Q: What does r2SCAN+rVV10 give for a gain peak (mostly the antisymmetric deformation of CH3 bonded to N) in the infrared difference spectrum (after less before, reacting groups only, field normal to the surface, 20 cm-1 line width) of the step O-HfCl3* + Me2NNH2 → O-HfCl2(NHNMe2)* + HCl (earlier: HfCl4 binds at O-H and loses Cl as HCl) on OH-terminated α-cristobalite SiO2(101) with 4.9 single Si-OH groups per nm² (in-plane cell area of 1.6 nm²) (remark: such values missed their lab check in r2SCAN+rVV10; the product may have lower forms)?
A: The harmonic frequency is 1492 1/cm.

Q: What does r2SCAN+rVV10 give for the band of the antisymmetric La-O stretch of O bonded to Hf and three La (one mode per cell) at the reacting site after the step O-HfCl3* + H2O → O-HfCl2(OH)* + HCl (earlier: HfCl4 binds at O-H and loses Cl as HCl) on hydroxylated hexagonal La2O3(0001), with 10.0 OH per nm² (1.2 nm² cell) (remark: such values missed their lab check in r2SCAN+rVV10; one of several forms of this termination; the product may have lower forms; less sure, as it couples to atoms that were held)?
A: The harmonic frequency is 435 1/cm and the harmonic frequency with H replaced by D is 426 1/cm.

Task: estimate the RPBE at r2SCAN's lattice result for a N(i) center in cubic diamond (carbon) (charge -1, C2v symmetry, local vibrational mode: the 2nd highest of 2).
Answer: harmonic vibrational frequency 1484 1/cm

Task: estimate the rev-vdW-DF2 result for the band of the antisymmetric C-H stretch of CH3 bonded to Ru (2 modes per cell) at the reacting site after the step InMe3 → InMe2* + Me* on Ru(0001), with a quarter layer of O in hcp hollows (2×2) (1.0 nm² cell) (remark: such values missed their lab check in r2SCAN+rVV10; the product may have lower forms).
Answer: intensity-weighted band center in the harmonic approximation 2971 1/cm

Task: estimate the PBEsol at r2SCAN's lattice result for the N(O)-Si(Y) associate in cubic yttrium oxide (#206) (charge +3, C1 symmetry, local vibrational mode: the 2nd highest of 5) (remark: its lab check passed, but had no case like this).
Answer: harmonic vibrational frequency 871 1/cm

Q: What does r²SCAN give for the Mg(Ga)-Si(Ga) associate in wurtzite gallium nitride (charge 0, C1 symmetry, local vibrational mode: the 5th highest of 9, mostly of atoms other than the defect's Si, in a phonon gap) (remark: its lab check passed, but had no case like this)?
A: The harmonic vibrational frequency is 524 1/cm.

Q: What does r2SCAN+rVV10 give for the band of the bend of OH bonded to two Al (mixed with the symmetric N-C stretch of CH3 bonded to N; rock of CH3 bonded to N; the higher in wavenumber of 2 such; one mode per cell) at the reacting site after the step O-H* + SiMe2(NMe2)2 → O-SiMe2(NMe2)* + HNMe2 on hydroxylated α-Al2O3(0001) slab bearing 15.3 bridging OH per square nanometer of surface (in-plane cell area of 1.4 nm²) (remark: such values missed their lab check in r2SCAN+rVV10; the product may have lower forms)?
A: The harmonic frequency is 1010 1/cm.

Task: estimate the r²SCAN result for N on O's site next to N on O's site in wurtzite ZnO (P63mc) (charge -1, Cs symmetry, local vibrational mode: the highest of 3, shared by the defect's N and N) (remark: its lab check passed, but had no case like this; may lie within the host's longitudinal optical band).
Answer: harmonic vibrational frequency 613 1/cm and harmonic LVM frequency (defect nitrogen pair as ¹⁵N¹⁵N instead of ¹⁴N¹⁴N) 598 1/cm

Q: What does r2SCAN+rVV10 give for the band of the O-H stretch of OH bonded to two Hf (the lower in wavenumber of 2 such; one mode per cell) at the reacting site after the step O-HfCl3* + H2O → O-HfCl2(OH)* + HCl (earlier: HfCl4 binds at O-H and loses Cl as HCl) on amorphous HfO2 surface with 6.7 OH groups per nm² (in-plane cell area of 1.2 nm²) (remark: such values missed their lab check in r2SCAN+rVV10; one small patch, and a learned potential made the glass; the product may have lower forms)?
A: The harmonic frequency is 3711 1/cm, the ν_anh (Morse estimate) is 3520 1/cm and the harmonic frequency with H replaced by D is 2701 1/cm.

Q: What does rev-vdW-DF2 give for the band of the wag of CH2 bonded to C and Ir (one mode per cell) at the reacting site after the step Ru(EtCp)2 → C14H17Ru* + H* (Ru(EtCp)2 dissociates at a C-H bond of an ethyl's CH3) on iridium(111) carrying a quarter monolayer of oxygen in fcc hollows, (2×2) (in-plane cell area of 1.0 nm²) (remark: such values missed their lab check in r2SCAN+rVV10; the product may have lower forms)?
A: The harmonic frequency is 1100 1/cm.

Q: What does RPBE give for the Bi(Ge)-C(Ge) associate in germanium-I (at the measured lattice, charge -1, C3v symmetry, local vibrational mode: the 2nd highest of 2) (remark: the structure may be metastable in r2SCAN; may depend on the cell's size and k-points)?
A: The harmonic vibrational frequency is 323 1/cm.

Q: What does rev-vdW-DF2 give for the band of the symmetric Si-Cl stretch of Cl bonded to Si (mixed with the motion of the slab's own bonds; Si-Si stretch of Si bonded to three Cl and Si; the lower in wavenumber of 2 such; one mode per cell) at the reacting site after the step SiHCl3(g) → SiCl3* + H* (at the two atoms of one dimer (bare Si and bare Si)) on bare Si(001)-2×1 (in-plane cell area of 2.4 nm²) (remark: the product may have lower forms; less sure, as it couples to atoms that were held)?
A: The harmonic frequency is 356 1/cm.

Task: estimate the r2SCAN+rVV10 result for the band of the Si-O stretch of OH bonded to Si (the higher in wavenumber of 2 such; one mode per cell) at the reacting site before the step O-H* + MoO2Cl2 → O-MoO2Cl* + HCl on OH-functionalized 4H-SiC(0001) with one group per top-layer Si atom (in-plane cell area of 1.0 nm²) (remark: an idealized termination).
Answer: harmonic frequency 926 1/cm and harmonic frequency with H replaced by D 923 1/cm

Q: What does rev-vdW-DF2 give for the band of the O-H stretch of OH bonded to Ga (one mode per cell) at the reacting site before the step O-H* + AlMe3 → O-AlMe2* + CH4 on amorphous InGaZnO4 surface with 6.9 OH groups per nm² (in-plane cell area of 1.2 nm²) (remark: such values missed their lab check in r2SCAN+rVV10; one small patch, and a learned potential made the glass)?
A: The harmonic frequency is 3670 1/cm.

Task: estimate the GGA-PBEsol result for C on S's site in 2H-MoS2 (P63/mmc) (2H polytype, at the measured lattice, charge -1, C3v symmetry, local vibrational mode: the 2nd highest of 2, mainly a stretch of Mo-C, degenerate).
Answer: harmonic vibrational frequency 582 1/cm

Task: estimate the GGA-PBEsol result for the band of the rock of NH2 bonded to Si (the 2nd highest in wavenumber of 3 such; one mode per cell) at the reacting site after the step N-HfCl(NH2)2* + NH3 → N-Hf(NH2)3* + HCl (earlier: HfCl4 binds at N-H and loses Cl as HCl, then NH3 replaces the grafted group's Cl with NH2, releasing HCl (twice)) on β-phase Si3N4 (0001) surface with areal densities of 6.0 NH2/nm² and 6.0 NH/nm² (in-plane cell area of 1.5 nm²) (remark: such values missed their lab check in r2SCAN+rVV10; the product may have lower forms).
Answer: harmonic frequency 946 1/cm

Task: estimate the PBEsol at r2SCAN's lattice result for Ge on Zr's site next to Si on Zr's site in monoclinic ZrO2 (P21/c) (charge +1, C1 symmetry, local vibrational mode: the highest of 3, mainly a stretch of O-Si) (remark: its lab check passed, but had no case like this).
Answer: harmonic vibrational frequency 904 1/cm

Q: What does r²SCAN give for the P(Ge)-O(i) associate in zinc-blende SiGe (#216) (an ordered alloy, charge +1, Cs symmetry, local vibrational mode: the 4th highest of 7)?
A: The harmonic vibrational frequency is 433 1/cm.

Task: estimate the r2SCAN+rVV10 result for the band of the rock of CH3 bonded to N (mixed with the antisymmetric N-C stretch of CH3 bonded to N; the 4th highest in wavenumber of 4 such; one mode per cell) at the reacting site before the step NMe2* → MeN=CH2* + H* (earlier: NMe2 is adsorbed alone) on clean Mo(110) (in-plane cell area of 1.1 nm²) (remark: such values missed their lab check in r2SCAN+rVV10).
Answer: harmonic frequency 1022 1/cm and harmonic frequency with H replaced by D 795 1/cm

Q: What does HSE06 at r2SCAN's lattice give for the Ga(As)-H(i) associate in zinc-blende gallium arsenide (#216) (charge -1, Cs symmetry, local vibrational mode: the highest of 3, an asymmetric Ga-H-Ga stretch) (remark: the cell may be too small; rough, as the stretch pulls hard on its neighbours)?
A: The harmonic vibrational frequency (64-site supercell, single k-point) is 1812 1/cm.

Q: What does RPBE at r2SCAN's lattice give for the H(i)-H(i) associate in zinc-blende cadmium telluride (charge 0, D2d symmetry, local vibrational mode: the 3rd highest of 5, mainly a rattling of the whole H2 molecule)?
A: The harmonic vibrational frequency (64-site supercell, single k-point) is 424 1/cm.